Simulation summary

r2SCAN+rVV10//rev-vdW-DF2 predicts that the reaction TiBr4* + Si* → TiBr3* + SiBr* on Si-terminated C49-TiSi2(021) (axes a < c < b) (remark: the same calculation in rev-vdW-DF2 missed its lab check; the path may rise further; only an estimate, as no saddle converged) has a barrier height from the separately adsorbed reactants of 0.20 eV. LDA on r2SCAN geometries predicts that the (111) intrinsic stacking fault in CSi (space group #216) (ε∥ = +2% (biaxial, in-plane, tension positive)) has a fault-induced potential step ΔV (electron potential energy), crossing towards the cation face of 0.279 eV. ωB97M-V//ωB97X-D3(BJ) predicts that dissociative electron attachment to gas-phase SO2Cl yielding SOCl⁻ + O (remark: not checked against measurements; a ground state's spin is unsure) has a thermochemical onset at 0 K of 1.76 eV. r2SCAN meta-GGA predicts that an O atom (bonded to 1 In, 1 Ga and 2 Zn; 3.47 Å from the defect) at an O vacancy (charge 0; the missing O was bonded to 2 In, 1 Ga and 1 Zn; nearest metals In at 2.1 Å, Zn at 2.2 Å, In at 2.3 Å, Ga at 2.4 Å and Zn at 3.3 Å) in amorphous InGaZnO4 (remark: not checked against measurements; a learned potential made the glass; with the core hole its sign may differ) has an initial-state O 1s core-level shift (CLS) from the mean O binding energy in the defect-free film of 0.32 eV and an initial-state O 1s core-level binding energy shift relative to the same atom in the defect-free structure of -0.33 eV. HSE06-D3(BJ)//r2SCAN+rVV10 gives the reaction O-H* + Ru(EtCp)2 → O-Ru(EtCp)* + EtCpH (Ru(EtCp)2 = bis(ethylcyclopentadienyl)ruthenium) at a full inhibitor layer of trimethoxy(propyl)silane (bound by Si(nPr)(OMe)3 + H* → SiC5H13O2* + CH4O; 2.8 per nm²), less one molecule per cell, on amorphous SiO2 surface with an OH density of 4.1 nm⁻² (simulation cell cross-section 1.45 nm²) (remark: not checked against measurements; one patch of a glass that a learned potential made; the slab has a lower form) an ETS relative to the separated reactants of 1.77 eV, an energy barrier with respect to the adsorbed state of 2.61 eV, a ΔEr for forming the adsorbed products from the non-interacting reactants of 1.00 eV and a reaction energy from the separated reactants to the separated products of 2.16 eV. r2SCAN+rVV10 predicts that Mo(C6H6)2 adsorbed on bare Ru(0001) (1.01 nm² cell) (remark: crowded by its periodic images; the adsorbed molecule has a nearly broken bond) has a shortest distance from the molecule's Mo to the surface's Ru of 2.49 angstrom, a shortest distance from the molecule's C to the surface's Ru of 2.18 angstrom, a largest Mo-C bond stretch on adsorption of 143 % and a Q_Bader(adsorbate) of -0.14 e. r2SCAN+rVV10 predicts that MoO2Cl2 adsorbed on silicon (100)-(2×1) terminated with one F per dimer atom (adsorbed without dissociation, 0.85/nm²) (remark: not checked against measurements; a bond of the surface opens) has an adsorption energy E_ads (negative = exothermic) of -0.85 eV. r2SCAN-D4//ωB97X-D3(BJ) predicts that the gas-phase dissociation Ta(NEt)Cl3 → Ta(NEt)Cl2 + Cl (remark: not checked against measurements) has a bond strength (BDE, 0 K) of 4.95 eV. HSE06 hybrid DFT predicts that vacancy-compensated Sm-doped Pca2₁ Hf0.5Zr0.5O2, Sm on 18.8% of cation sites and vacancies on 4.69% of O sites (cell and ions relaxed to zero stress, single Hf13Zr13Sm6O61 SQS cell, single-domain state, 1 along the long axis, 3 along P measured from the fluorite phase) (remark: not checked against measurements; the polar phase is strongly distorted; a more distorted form of the stress-free polar phase is lower) has a piezoelectric coefficient e33 of -0.53 C m⁻², a piezoelectric coefficient e31 of -0.26 C m⁻², a piezoelectric coefficient e32 of -0.47 C m⁻², a piezoelectric coefficient e15 of -0.03 C m⁻² and a piezoelectric coefficient e24 of 0.58 C m⁻². scalar-relativistic r2SCAN gives an isolated neutral Ne–Ti atom pair (lowest state found, V(r)/(Z_1Z_2e²/4πε_0r)) (remark: not checked against measurements) a Coulomb screening function at an internuclear distance of 0.4 Å of 0.124, a Coulomb screening function at an internuclear distance of 0.45 Å of 0.101, a Coulomb screening function at an internuclear distance of 0.5 Å of 0.0814 and a Coulomb screening function at an internuclear distance of 0.6 Å of 0.0533. r2SCAN on r2SCAN+rVV10 geometries gives a C atom (bonded to 3 F and C; C-F 1.32 to 1.36 Å, C-C 1.55 Å) of intact adsorbed hexafluoroacetylacetone (enol) on NH2- and NH-covered beta-phase Si3N4(0001) (6.0 and 6.0 per nm², respectively) (θ = 0.67 nm⁻²) (remark: at best metastable, as a reacted form is lower) a ground-state Bader charge of C of 1.82 e. rev-vdW-DF2 gives HBr adsorbed at the Al-terminated γ-TiAl(110) surface a zero-point energy change on adsorption (ΔZPE) of 0 eV, a Bader charge on the adsorbate (net) of -0.16 e, a ΔWF on adsorption, 1.37 nm² per adsorbate of 0.26 eV and a highest unscaled harmonic adsorbate frequency ω_max of 1899 cm⁻¹. HSE06 on r2SCAN+rVV10 geometries predicts that a slab model of the monoclinic HfO2 (001) surface (P21/c, free-standing, 6 cation layers) (H2O uptake: 4 per 26 Å² per face) (remark: not checked against measurements; some molecules are loosely bound and turn easily; sensitive to the arrangement of H) has a magnitude of the vacuum-level step across the film of 0.01 eV and an ionisation energy minus that of the adsorbate-free film (taken from the bulk valence band edge, mean of both sides) of -1.03 eV. B3LYP-D4/C-PCM gives the transition state in the aqueous cleavage of the Si-C bond of Si(OSiH3)3-CH3 (a cluster model of a low-k organosilicate) by HF (3 further explicit waters, etchant at 1 mol/L, direct path with no adduct; at this point: Si-F forms, Si-C breaks and 4 H transfers) a Si–C_LG distance (LG: leaving group) of 2.044 angstrom, an imag. freq. (abs. value) of 1233 cm⁻¹, a Si···F distance for the bond being formed of 1.739 angstrom and an entering group–reaction centre–leaving group angle of 83 deg. r2SCAN meta-GGA gives a Ga atom (neighbours O at 1.85, 1.87 and 1.95 Å; nearest metal Zn at 2.81 Å; 1.97 Å from the defect) with the most spin in its sphere at an O vacancy holding one H (charge 0; as H on metal; the missing O was bonded to 2 Ga and 1 Zn; nearest metals Zn at 1.9 Å, Ga at 2.0 Å, Ga at 2.0 Å, Zn at 2.5 Å and Ga at 3.3 Å) in amorphous Ga-Zn-O with Ga:Zn = 1:2 (remark: not checked against measurements; a learned potential made the glass; it may ionize in a larger cell; this method's Ga and In couplings were 30 to 70% too small in two measured radicals; the isotropic part lacks core polarization; this form is never the stable one in HSE06) a ⁶⁹Ga isotropic HFC constant of 2343 MHz, a principal hyperfine parameter Aii(⁶⁹Ga), smallest by absolute value of 2272 MHz, a principal ⁶⁹Ga hyperfine coupling constant of intermediate magnitude of 2277 MHz and a principal ⁶⁹Ga hyperfine coupling constant of largest magnitude of 2481 MHz. ωB97M-V//ωB97X-D3(BJ) predicts that the gas-phase dissociative ionization e⁻ + CH2OMe → OCH3⁺ (rearranged) + CH2 + 2 e⁻ (parent molecule: methoxymethyl radical) (remark: not checked against measurements) has a thermochemical onset at 0 K of 11.32 eV.